DFT results

reaction HfBr4* + Si* → HfBr3* + SiBr* on Si-terminated HfSi(210) (axes b < c < a) by harmonic transition-state theory on optB88-vdW//rev-vdW-DF2 (remark: the same calculation in rev-vdW-DF2 missed its lab check on barriers) → lg(k_f/s⁻¹) at 200 °C, site-normalised, unit coverages -1.7, lg(k_f/s⁻¹) at 300 °C, site-normalised, unit coverages 0.8, lg(k_f/s⁻¹) at 400 °C, site-normalised, unit coverages 2.5, base-10 logarithm of the per-site reverse rate constant in s⁻¹ at 300 °C and unit coverages 3.3
orthorhombic Pca21 HfO2 in which Y atoms clustered next to one another take 12.5% of the metal sites and 3.12% of the O atoms are removed to balance the charge, Hf28Y4O62 simulation cell under stress-free conditions, homogeneous 180° switching through the Pbcm structure with oxygen crossing the metal-atom planes by r2SCAN meta-GGA (remark: the same calculation in r2SCAN+rVV10 missed its lab check; real films switch at far lower fields) → intrinsic switching field from the maximum slope of the energy path, forward 24.2 MV/cm, ideal coercive field from the steepest point of the switching energy profile, backward 34.7 MV/cm